compound & symmetry & theory & remark & net magnetization [Bohr magnetons per atom] \\
\hline
CsLaHf2S6 & P-31m, No. 162 & r2SCAN & - & 0.00 \\
TlMgVO4 & P31c & r2SCAN & - & 0.00 \\
TeS5 & C2, No. 5 & r2SCAN+rVV10 & - & 0.00 \\
KMn3CuP3 & Pmmn & r2SCAN & - & 0.00 \\
K2MgSiS4 & I-42m, No. 121 & HSEsol & - & 0.00 \\
Cd4SnBi7 & P2 & r2SCAN & - & 0.00 \\
hexagonal NbSi2 & - & PBE & - & 0.00 \\
Gd4C2H2Se & P63/mmc, No. 194 & r2SCAN & the magnetic order is undecided & 0.00 \\